Simulation summary

When the (11-20) face of CaCu2Al in R3m, No. 160 (thickness t = 4.2 Å) is calculated with PBEsol, the E_surf is 1.2 J/m².
We ran PBEsol on the (1 0 0) face of Y4SiSe3 in I4/mmm, No. 139 (thickness t = 11.4 Å) and found that its E_surf is 0.7 J/m².
We ran r2SCAN on the (10-10) face of NbCu2 in P63/mmc, No. 194 (thickness t = 12.5 Å) and found that its E_surf is 2.0 J/m².
We ran EAM (force field) on the (1 0 0) face of Ti2Co2Pd in P4/mbm, No. 127 (thickness t = 13.5 Å) and found that its E_surf is 1.6 J/m².
We ran PET-MAD-S 1.6 (machine-learned potential) on the (0 1 0) face of CaY2Te3 in Immm, No. 71 (thickness t = 6.1 Å) and found that its E_surf is 0.3 J/m².
We ran r2SCAN on the (1 0 0) face of Sn2SiGe2 in C2/m, No. 12 (thickness t = 9.4 Å) and found that its E_surf is 0.5 J/m².
We ran MACE-MPA-0 (machine-learned potential) on the (100) surface of YWN3 in Ama2 (7.5 Å film) and found that its E_surf is 1.2 J/m².
When the (0 1 0) face of wolframite-type gallium niobate (thickness t = 16.7 Å) is calculated with HSE06, the E_surf is 1.1 J/m².
When the (1 1 0) face of m-hafnium oxide (thickness t = 7.2 Å) is calculated with PBEsol, the E_surf is 1.4 J/m².
We ran AM05 on the (001) surface of Pd2AsSe in P21/c (14.2 Å film) (remark: doubtful: it includes the strain energy of another functional's geometry) and found that its E_surf is 0.9 J/m².
When the (0 1 0) face of NaAuSe2 in P21/c, No. 14 (thickness t = 4.2 Å) is calculated with HSE06, the E_surf is 0.3 J/m².
When the (10-11) face of Pt6Ga8Ge in R-3, No. 148 (thickness t = 11.8 Å) is calculated with r2SCAN+SOC (remark: doubtful: it includes the strain energy of another functional's geometry), the E_surf is 1.3 J/m².
We ran HSE06 on the (0 0 1) face of Y4CoPd in C2/c, No. 15 (thickness t = 10.2 Å) (remark: doubtful: it includes the strain energy of another functional's geometry) and found that its E_surf is 1.1 J/m².
We ran PBEsol on the (0 1 0) face of Y2Ni2Ga in Immm, No. 71 (thickness t = 5.3 Å) and found that its E_surf is 1.5 J/m².
We ran HSE06 on the (1 0 0) face of Zr2TiN in Immm, No. 71 (thickness t = 9.9 Å) (remark: doubtful: it includes the strain energy of another functional's geometry) and found that its E_surf is 2.4 J/m².
When the (100) surface of HfNbPd in P4/nmm (8.5 Å film) is calculated with PBEsol, the E_surf is 2.4 J/m².